Computed values

calcite-type AlBO3 (R-3c), temperature: 300 by Boltzmann equation in r2SCAN -> average κL at 300 K (BTE, r2SCAN) 44.32 W m⁻¹ K⁻¹, lattice thermal conductivity along the least conductive direction at 300 K (BTE, r2SCAN) 42.53 W m⁻¹ K⁻¹, κL,max/κL,min at 300 K (r2SCAN, BTE) 1.06, mean fractional phonon linewidth at T = 300 K from r²SCAN Boltzmann transport calculations 0.50 %, fractional contribution of intermode tunnelling to κph at T = 300 K from the phonon Boltzmann equation in r2SCAN 1.00 %
CuAuGa2Te4 (Pc), temperature: 300 by Boltzmann equation in r2SCAN -> average κL at 300 K (BTE, r2SCAN) 1.19 W m⁻¹ K⁻¹, lattice thermal conductivity along the least conductive direction at 300 K (BTE, r2SCAN) 1.06 W m⁻¹ K⁻¹, κL,max/κL,min at 300 K (r2SCAN, BTE) 1.27, mean fractional phonon linewidth at T = 300 K from r²SCAN Boltzmann transport calculations 3.91 %, fractional contribution of intermode tunnelling to κph at T = 300 K from the phonon Boltzmann equation in r2SCAN 9.45 %